Simulation summary

1. Si dangling bond (back-bonded to two Ge and one Si) near the HfO2/SiO2/Si0.75Ge0.25(001) interface with Si0.75Ge0.25 strained to Si, 0.6 Å into the Si0.75Ge0.25 from interface 4, the lower (001) face of Si0.75Ge0.25 against SiO2, total charge 0, reaction: Si• + HCl → Si-Cl + H: r2SCAN + harmonic transition-state theory (remark: one path at one site in one model; a route with other bond changes is lower; the released atom ends up bonded, not free; only H's modes are counted; no tunnelling; not checked against measurements) ratio of forward rate constants for H and D, kf(H)/kf(D), at 125 °C 3.5, ratio of forward rate constants for H and D, kf(H)/kf(D), at 400 °C 2.2, deuterium kinetic isotope effect (kH/kD) for the backward reaction at 125 °C 2.3, deuterium kinetic isotope effect (kH/kD) for the backward reaction at 400 °C 1.7
2. V_O near the a-SiO2/a-InGaZnO4 interface, model 2, 6.6 Å into the amorphous InGaZnO4 from interface 1, total charge 0, reaction: the O vacancy + H2 → 2 H on its cations: r2SCAN + harmonic transition-state theory (remark: one path at one site in one model; only H's modes are counted; no tunnelling; not checked against measurements) ratio of forward rate constants for H and D, kf(H)/kf(D), at 125 °C 2.4, ratio of forward rate constants for H and D, kf(H)/kf(D), at 400 °C 2.0, deuterium kinetic isotope effect (kH/kD) for the backward reaction at 125 °C 1.5, deuterium kinetic isotope effect (kH/kD) for the backward reaction at 400 °C 1.4
3. O vacancy near the interface of SiO2 on the (0001) and (000-1) faces of 4H-SiC, 0.9 Å into the amorphous SiO2 from interface 1, the Si face, (0001), of 4H-SiC against SiO2, total charge 0, reaction: Si-Si + H2O → Si-OH + H-Si: r2SCAN + harmonic transition-state theory (remark: one path at one site in one model; the bonds that change differ from those named; an end point may not be fully relaxed; more than one step, with one saddle converged; only H's modes are counted; no tunnelling; not checked against measurements) ratio of forward rate constants for H and D, kf(H)/kf(D), at 125 °C 5.3, ratio of forward rate constants for H and D, kf(H)/kf(D), at 400 °C 2.8, deuterium kinetic isotope effect (kH/kD) for the backward reaction at 125 °C 3.0, deuterium kinetic isotope effect (kH/kD) for the backward reaction at 400 °C 2.0
4. Si(001)/SiO2 interface, model 3, Si dangling bond (backed by three Si, a model of the Pb1 centre) near the interface, 1.0 Å into the Si from interface 1, total charge 0, reaction: Si• + H2 → Si-H + H: r2SCAN + harmonic transition-state theory (remark: one path at one site in one model; only H's modes are counted; no tunnelling; the same calculation in HSE06 missed its lab check) ratio of forward rate constants for H and D, kf(H)/kf(D), at 125 °C 4.3, ratio of forward rate constants for H and D, kf(H)/kf(D), at 400 °C 2.7, deuterium kinetic isotope effect (kH/kD) for the backward reaction at 125 °C 1.5, deuterium kinetic isotope effect (kH/kD) for the backward reaction at 400 °C 1.5